DFT results

Compound & Case & Method & Remark & Bond length Cl-B [Å] & Bond length Cl-Co (to the surface) [Å] & Height above the adsorbate-free surface's top heavy atom [Å] \\
\hline
bare Co(0001) surface & Cl atom (in BCl2; bonded to B, and to Co of the surface; one of 2 alike) of the adsorbed product of the step BCl3 → BCl2* + Cl*, at a coverage of 1.19/nm² & r2SCAN+rVV10 & the product may have lower forms & 1.83 & 2.55 & 2.6 \\